RPBE//rev-vdW-DF2 gives the reaction W(C6H6)* + O* → W(cyclo[CCHCHCHCHCH])* + OH* on W(110) (remark: this method puts whole depositions too far uphill; an adsorbate's ring lies on the surface, and has nearly left its metal) a ΔE of reaction with adsorbates at infinite separation of 0.74 eV.

rev-vdW-DF2 predicts that the dissociation of adsorbed N2H4 into NH2NH* and H* on Ru(10-15) bearing 1.2 2,3-dimethyl-1,3-butadiene per nm² (1.69 nm² cell, dmbd: 2,3-dimethylbutadiene) (remark: not checked against measurements) has a ΔE of reaction with adsorbates at infinite separation of -0.55 eV.

optB88-vdW//rev-vdW-DF2 gives the dissociation of adsorbed N2O into adsorbed NO and N on C6H6-precovered Mo(110) (1.7 C6H6 per nm²) (slab area 1.75 × 10⁻¹⁴ cm² per cell) (remark: not checked against measurements; an adsorbed state may be short-lived; it may split as it lands) a ΔE of reaction with adsorbates at infinite separation of -2.19 eV.

PBE0-D3(BJ) on r2SCAN+rVV10 geometries predicts that the reaction Si-Si + HCl → Si-Cl + H-Si of one molecule with one Si-Si bond in hydrogenated amorphous silicon, with 10% H (modelled as H12Si108) (lowest found in a search over such bonds) (remark: the same calculation in r2SCAN+rVV10 missed its lab check on reaction energies; a learned potential made the glass; some cells of the glass have a lower form) has a reaction energy relative to the gas-phase molecule and the pristine glass (negative = exothermic) of -1.94 eV.

rev-vdW-DF2 predicts that SiF3CH3(ads) → CH3(ads) + SiF3(ads) on Pt(111) (remark: not checked against measurements) has a ΔE of reaction with adsorbates at infinite separation of -0.80 eV.

r2SCAN+rVV10 gives the etch step HF(g) → F (on 1 Hf) + H (on 1 O), with the surface's H-O formed, and O-H parted (HF splitting its H-F bond, starting over Hf and O) on hydroxylated m-HfO2(-111) with 2.3 terminal OH and 2.3 μ-OH per nm² (periodic surface cell, 1.31 nm² in area) (remark: not checked against measurements) a reaction energy from the separated reactants to the product of -1.79 eV.

rev-vdW-DF2 predicts that the reaction CH2CHC* → CHCHC* + H* on Al/Cu-terminated θ-CuAl2(101) (remark: not checked against measurements) has a ΔE of reaction with adsorbates at infinite separation of 0.11 eV.

r2SCAN on r2SCAN+rVV10 geometries predicts that the reaction La-O + H2 → La-H + H-O of one molecule with one La-O bond in La2Si2O7 in the amorphous state (local geometry of one site picked for low-energy transition and final states: 2.36 Å bond from the attacked La (7 O ligands) to the leaving O (bound to 3 La, angles to the bond 109° and 110°)) (remark: the same calculation in r2SCAN+rVV10 missed its lab check on reaction energies; a learned potential made the glass; other bonds change too; the search is unsure in glasses with a metal; the attacked bond doesn't fully break) has a reaction energy relative to the gas-phase molecule and the pristine glass (negative = exothermic) of -0.09 eV.

rev-vdW-DF2 gives the reaction Ni(cyclo[CCHCHCHCH])(CH2CHCH2)* → Ni(CH2CHCH2)* + cyclo[CCHCHCHCH]* on Ni/Si-terminated NiSi(010) (axes b < a < c) (remark: this method puts whole depositions too far uphill; an adsorbate's ring lies on the surface, and has nearly left its metal) a ΔE of reaction with adsorbates at infinite separation of -0.80 eV.

RPBE//r2SCAN+rVV10 gives the reaction Pt(MeCp)Me3 → Pt(MeCp)Me2* + Me* (dissociative adsorption) on clean Cu(111) (slab model with a 0.88 nm² lateral cell) (remark: not checked against measurements; other bonds change too) a reaction energy relative to the separated reactants of 0.99 eV.

optB88-vdW//rev-vdW-DF2 gives the reaction Ir(cod)(Cp)* + O* → Ir(cyclo[CCHCHCHCH])(cod)* + OH* on Ir(211) (cod: 1,5-cyclooctadiene) (remark: this method puts whole depositions too far uphill; an adsorbate's ring lies on the surface, and has nearly left its metal) a ΔE of reaction with adsorbates at infinite separation of -1.03 eV.

HSE06-D3(BJ)//r2SCAN+rVV10 gives the etch step (*Ge)GeBr3 + Br2(g) → *GeBr + GeBr4(g) (Br2 breaking the last Ge-Ge back bond) on H-Ge(111) surface with each top Ge atom singly terminated (simulation box with 1.25 nm² in-plane area) (remark: not checked against measurements) a ΔE_rxn with reactants and products at infinite separation of -1.41 eV.

rev-vdW-DF2//r2SCAN+rVV10 gives the reaction AlCl3 → AlCl2* + Cl* (dissociative adsorption) on clean Ta(110) (slab model with a 1.23 nm² lateral cell) (remark: not checked against measurements; other bonds change too) a reaction energy relative to the separated reactants of -3.89 eV.

RPBE//rev-vdW-DF2 predicts that the reaction Ni(EtCp)* → Ni(cyclo[C(CHCH3)CHCHCHCH])* + H* on Al-terminated Ni2Al3(10-11) (remark: this method puts whole depositions too far uphill) has a ΔE of reaction with adsorbates at infinite separation of -0.01 eV.

RPBE//r2SCAN+rVV10 predicts that the reaction PH2* → PH* + H* (decomposition of an adsorbed fragment; the group's H moves to a surface Si atom that is three or more bonds from its site, and its P atom bonds to a surface Si atom that is bonded to its site) at two neighbouring rebonded atoms at a step's foot (Si-PH2 and Si-H) on (001)-oriented silicon with an otherwise bare 2×1 surface and rebonded SB step edges (slab model with a 4.73 nm² lateral cell) (remark: not checked against measurements; a bare dimer is flat rather than buckled in some state; its electronic state is in doubt; the steps were kept buckled, though a level form with spins is lower in some methods) has a reaction energy for forming the product at the most favourable site found of -0.14 eV.

ωB97M-V//r2SCAN+rVV10 predicts that the reaction H2(g) + CH3* → H* + CH4(g) (exchange with a surface group; the molecule's H atom bonds to the surface group's C atom, and the rest of the molecule stays on the surface) at a surface Ga atom at the trench's edge on otherwise clean GaAs(001)-β2(2×4) (a neighbouring As bears H, 2.55 nm² cell) (remark: not checked against measurements) has an energy of the separated products relative to the separated reactants of 0.23 eV, an energy of the separated products relative to the separated reactants, at the best site found of -0.28 eV and a pre-desorption reaction energy, from separated reactants to adsorbed products of -0.05 eV.